{"formula": "metal-insulator-metal stack (amorphous Ta2O5, TiN(001) electrodes)", "case": "O atom (bonded to 3 Ta at 1.97 to 2.75 Å and 1 Ti at 2.07 Å; 2.1 Å into the amorphous Ta2O5 from the electrode's outer plane) in a stack", "xc": "r²SCAN ΔSCF", "remark": "atoms' shifts narrowly missed their lab check; one small model of the interface; the oxide's binding energies are probably too high", "core-level O 1s binding energy (from the Fermi level, calibrated to one measured line) [eV]": 530.71}
{"formula": "N-doped amorphous Ga-Zn-O (one N_O, Ga:Zn = 2:1)", "case": "at an O site originally bonded to Ga at 1.85 Å, Ga at 2.03 Å, Zn at 2.12 Å, Zn at 2.15 Å, Fermi level at the conduction band minimum, against ½N2 and ½O2", "xc": "HSE06 (relaxed in HSE06)", "remark": "a learned potential made the glass; not checked against measurements, and a related check on crystals missed; one site in one model; includes a lasting rearrangement of the glass", "formation energy (charge +1) [eV]": 5.72}
{"formula": "bare (10-10) face of GaN", "case": "Cl atom (bonded to Ga of the surface) of reacted BCl3 (split into BCl2 (on N) and Cl (on Ga)), coverage 1.01 per nm²", "xc": "PBEsol ΔSCF on r²SCAN+rVV10 geometries", "remark": "not checked against measurements; other products may be lower", "core-level Cl 2p3/2 binding-energy shift (relative to Cl bonded to B in gaseous BCl3) [eV]": -3.92}
{"formula": "gaseous BCl3(SMe2)", "case": "name: trichloro(dimethyl sulfide)boron", "xc": "ωB97M-V without VV10//ωB97X-D3(BJ)", "remark": "not checked against measurements", "mean static electronic polarizability [Å³]": 15.4}
{"formula": "one Ca atom on a defect-free, freestanding hexagonal SiO2 bilayer", "case": "where it lands", "xc": "r²SCAN+rVV10", "Bader charge of Ca [e]": 0.82, "Hirshfeld moment of Ca [μB]": 0.25, "net spin moment [μB]": 0, "shortest Ca-O distance [Å]": 2.63, "shortest Ca-Si distance [Å]": 3.29}
{"formula": "one Mo atom on free-standing monolayer 1H-MoS2 with Nb in place of one Mo", "xc": "HSE06+rVV10 on r²SCAN+rVV10 geometries", "remark": "the same calculation in r2SCAN+rVV10 missed its lab check; a lower state that displaces an atom of the sheet isn't counted", "binding energy (at its deepest site, against the free atom, positive if bound) [eV]": 3.07, "energy relative to an adatom on the pristine sheet (at its deepest site) [eV]": -1.86}
{"formula": "amorphous mixed oxide of indium, gallium and zinc in the atomic proportions 5:1:6", "case": "defect-free, quenched sample 1", "xc": "HSE06 ΔSCF on r²SCAN geometries", "remark": "such values missed their lab check; a learned potential made the glass", "change in the mean binding-energy difference O 1s less In 3d (relative to crystalline In2O3) [eV]": -0.05, "change in the mean binding-energy difference O 1s less Ga 2p (relative to crystalline β-Ga2O3) [eV]": -0.54, "change in the mean binding-energy difference O 1s less Zn 2p (relative to crystalline ZnO) [eV]": -0.44}
{"formula": "Nb-substituted SnO2 (P42/mnm, 3.12% of the Sn sublattice, dopant concentration 8.6×10²⁰ cm⁻³)", "case": "periodic array of neutral dopants, at the undoped r2SCAN lattice, no spin-orbit coupling", "xc": "TASK on r²SCAN geometries", "remark": "not checked against measurements; dopant states pin the Fermi level, so the carrier count is an estimate", "Fermi level above the conduction band edge (undoped host with as many electrons in rigid bands) [eV]": 0.488, "density of states at the Fermi level (undoped host with as many electrons in rigid bands) [per eV per cm³]": 7.9e+20}